First-principles data

According to r2SCAN+rVV10, a polar o-phase (Pca21) HfO$_2$ (101) film with 8 layers of metal ions and vacuum on both sides (polar axis: c, adsorbed NH$_3$: 1 per face, cell area: 36 Å²) (remark: not checked against measurements) has a bulk energy of the parent phase with respect to monoclinic P21/c bulk of 44.8 meV per cation.

At the PBEsol on r2SCAN+rVV10 geometries level, a polar o-phase (Pca21) ZrO$_2$ (101) film with 8 layers of metal ions and vacuum on both sides (polar c axis, 1×2 supercell, 1 F⁻ adsorbed on the positive surface and as many O replaced by F on the negative surface per 74 Å² cell) (remark: not checked against measurements) shows a bulk energy of the parent phase with respect to monoclinic P21/c bulk of 52.3 meV per cation and a vacuum level step across the film (positive-polarization side minus negative-polarization side) of -0.12 eV.

At the LDA on r2SCAN+rVV10 geometries level, a free-standing (001) film of 4 cation layers cut from tetragonal (P42/nmc) Hf0.5Zr0.5O2 (indexed on a 3.6 × 3.6 × 5.2 Å cell, Hf and Zr in alternate planes, in-plane lattice relaxed, with areas as cut, bare) (remark: not checked against measurements) shows a bulk energy of the parent phase with respect to monoclinic P21/c bulk of 84.5 meV per cation.